Calculated properties

formula; space group; case; theory; remark; result; expt.
PtTi₄Al₅; P4/m, tetragonal; +2.4% [001] uniaxial strain, lateral dimensions fixed; hybrid DFT (HSE06); -; calculated energy gap 0.00 eV; -
Ag₅Al₇; Amm2, orthorhombic; -; SG4; -; cell volume per atom 16.3 Å^3/atom; -
ScRhSnAl₄; P4/mmm, tetragonal; +1% equibiaxial strain in (100); r2SCAN+SOC; -; D(E) averaged from about 0.2 eV below to about 0.2 eV above EF 0.305 states/eV per atom; -
elpasolite Cs₂NaScCl₆; -; with the lattice vectors of Cs₂NaTbCl₆; mTASK; doubtful; mh* (harmonic average over directions) 2.404 m0; -
Zr2Ti2Fe2As3; Amm2; -; PBEsol+DMFT; -; calculated energy gap 0.00 eV; -
PdAuAg₂In₆; P2, monoclinic; -; DFT (r2SCAN); -; heat of formation -0.13 eV/atom; -
Hf5Ir; C2/m; on the lattice of Ta5Ir; DFT-PBEsol; -; "D(E) averaged from about 0.2 eV below to about 0.2 eV above EF 1.159 states/eV per atom; Voigt–Reuss–Hill shear modulus 54.70 GPa; Hill Young's modulus EH 151.7 GPa; νH 0.387; polycrystalline longitudinal sound velocity 4.083 km/s; polycrystalline shear wave velocity 1.756 km/s"; -
Sr3PbO4; Pm-3m; -; DFT (r2SCAN); -; mh* (harmonic average over directions) 0.186 m0; -
Co₅AlCu; I4mm, tetragonal; +1.6% equibiaxial strain in (001); EAM (force field); doubtful: it relaxed to a cell whose proportions differ from the given one's by over 8%; "ΔE vs. the undeformed cell 1.651 meV/atom; half-trace of the in-plane stress tensor (compression negative) 1.321 GPa"; -
zincblende BeTe; -; +4.5% shear, axes [110] and [001]; r2SCANh; -; calculated energy gap 2.58 eV; unstrained BeTe (zinc blende, F-43m): band gap = 2.8 eV (300 K, indirect, optical reflection)
Nb₅Si₃; I4/mcm, tetragonal; -1.2% equibiaxial strain in (110); DFT-PBEsol; -; "D(E) averaged from about 0.4 eV below to about 0.4 eV above EF 0.425 states/eV per atom; ΔE vs. the undeformed cell 5.934 meV/atom; half-trace of the in-plane stress tensor (compression negative) -5.121 GPa"; -
Nd₃FeSn; Pm3̄m, cubic; -; MVS; doubtful; "D(E) averaged from about 0.2 eV below to about 0.2 eV above EF 0.865 states/eV per atom; spin polarization around the Fermi energy 65.49 %; max. atomic spin moment ms 3.216 μB"; -
Li6H2ClF3; Cm; -; DFT-PBEsol; doubtful; mh* (harmonic average over directions) 1.614 m0; -
BaPtO₃; Cmcm, orthorhombic; -; hybrid DFT (HSE06); -; "volumetric mass density 9.324 g cm⁻³; average nearest-neighbour interatomic distance 2.160 Å; lattice constant a 3.242 Å; b-axis lattice constant 10.87 Å; unit-cell edge length c 7.693 Å; Ba-site bond length averaged over the 8 nearest neighbours 2.686 Å"; -
SrPd4O8; R-3m; +3% biaxial strain in the (0001) plane; DFT (r2SCAN); -; calculated energy gap 0.00 eV; -
NaLiZnS₂; P3m1, trigonal; +1.5% equibiaxial strain in (0001); rSCAN; -; "mh* (harmonic average over directions) 0.791 m0; ΔE vs. the undeformed cell 2.818 meV/atom; half-trace of the in-plane stress tensor (compression negative) 1.699 GPa"; -